Calculated properties

Compound  Space group  Case  Theory  Remark  Result
Mg3PbZn2S6  P1  -  PET-OMAD-S (machine-learned potential)  -  Hill shear modulus 17.10 GPa; VRH Young's modulus 44.54 GPa; Voigt-Reuss-Hill Poisson ratio ν_VRH 0.303; polycrystalline longitudinal sound velocity 3.985 km/s; polycrystalline transverse sound velocity 2.120 km/s; Debye temperature from elastic constants 251.9 K
cubic Cs2F6FeNa  Fm-3m  -  MACE-MPA-0 (machine-learned potential)  -  Hill shear modulus 17.39 GPa; VRH Young's modulus 45.14 GPa; elastic stiffness constant C11 50.04 GPa; elastic stiffness constant C12 30.71 GPa; elastic stiffness constant C44 25.76 GPa; Voigt-Reuss-Hill Poisson ratio ν_VRH 0.297
orthorhombic B2Ir  Pmmn  -  PET-OMat-S (machine-learned potential)  -  Hill shear modulus 66.50 GPa; VRH Young's modulus 184.1 GPa; Voigt-Reuss-Hill Poisson ratio ν_VRH 0.384; polycrystalline longitudinal sound velocity 5.339 km/s; polycrystalline transverse sound velocity 2.316 km/s; Debye temperature from elastic constants 367.1 K
monoclinic CuHgInTe3  Cm  -  DFT (LDA)  -  Hill shear modulus 19.19 GPa; VRH Young's modulus 51.22 GPa; Voigt-Reuss-Hill Poisson ratio ν_VRH 0.334; polycrystalline longitudinal sound velocity 3.350 km/s; polycrystalline transverse sound velocity 1.671 km/s; Debye temperature from elastic constants 178.3 K
rhombohedral CsGd4Rb3Se8  R-3m  -  HSE12  -  Hill shear modulus 22.79 GPa; VRH Young's modulus 56.75 GPa; elastic stiffness constant C11 72.18 GPa; elastic stiffness constant C12 19.84 GPa; elastic stiffness constant C13 20.88 GPa; elastic stiffness constant C33 66.11 GPa
orthorhombic Au2U  Cmcm  -  SevenNet-0 (machine-learned potential)  doubtful: it relaxed to a cell whose proportions differ from the given one's by over 8%  Hill shear modulus 11.89 GPa; VRH Young's modulus 34.24 GPa; Voigt-Reuss-Hill Poisson ratio ν_VRH 0.440; polycrystalline longitudinal sound velocity 2.659 km/s; polycrystalline transverse sound velocity 0.869 km/s; Debye temperature from elastic constants 104.7 K
triclinic C12H12Cl4N2Ni  P-1  -  rVV10  -  Hill shear modulus 6.40 GPa; VRH Young's modulus 17.41 GPa; Voigt-Reuss-Hill Poisson ratio ν_VRH 0.361
Fe2AuPdNi4  P4/mmm  -  EAM (force field)  -  Hill shear modulus 47.29 GPa; VRH Young's modulus 127.4 GPa; elastic stiffness constant C11 173.4 GPa; elastic stiffness constant C12 122.2 GPa; elastic stiffness constant C13 123.8 GPa; elastic stiffness constant C33 165.1 GPa
tetragonal Mn6N2SiZn  P4/mmm  -  MACE-MPA-0 (machine-learned potential)  -  Hill shear modulus 76.52 GPa; VRH Young's modulus 195.2 GPa; elastic stiffness constant C11 264.8 GPa; elastic stiffness constant C12 76.90 GPa; elastic stiffness constant C13 88.79 GPa; elastic stiffness constant C33 265.3 GPa
hexagonal AcCsSe2  P6_3/mmc  in the CsAcTe2 lattice  DFT-PBEsol  -  Hill shear modulus 9.52 GPa; VRH Young's modulus 22.71 GPa; elastic stiffness constant C11 36.74 GPa; elastic stiffness constant C12 6.61 GPa; elastic stiffness constant C13 0.65 GPa
trigonal La2LuO6Y  P-3m1  -  SG4  -  Hill shear modulus 31.55 GPa; VRH Young's modulus 86.27 GPa; elastic stiffness constant C11 170.1 GPa; elastic stiffness constant C12 118.4 GPa; elastic stiffness constant C13 66.63 GPa
trigonal Na2Se2Sr  P-3m1  -  MACE-MPA-0+D3(BJ) (machine-learned potential)  -  Hill shear modulus 21.08 GPa; VRH Young's modulus 52.90 GPa; elastic stiffness constant C11 64.96 GPa; elastic stiffness constant C12 22.77 GPa; elastic stiffness constant C13 23.51 GPa; elastic stiffness constant C33 54.56 GPa